Computed values

Compound & Space group & Case & Functional & Result & lab value \\
\hline
CsTlO$_2$ & R$\bar{3}$m & -1.5% isotropic strain within the (0001) plane & M05 & calculated direct band gap 3.657 eV & - \\
Fr2BaSrF6 & Fm-3m & +2% biaxial strain in the (111) plane & HISS & calculated direct band gap 8.364 eV; strain energy 2.685 meV per atom; average in-plane normal stress (+ tensile, − compressive) 0.915 GPa & - \\
ordered In$_{0.5}$Ga$_{0.5}$S$_{0.25}$Se$_{0.75}$ & Pm & -2% isotropic strain within the (001) plane & optB86b-vdW & calculated direct band gap 1.039 eV & - \\
15R-SiC & R3m & +1.6% uniaxial strain along [11-20] & DFT-HSE06 & calculated direct band gap 4.240 eV; strain energy 3.968 meV per atom; longitudinal stress in uniaxial tension (+) or compression (−) 7.650 GPa & unstrained SiC (3C, F-43m): smallest direct gap = 6.0 eV (298 K) \\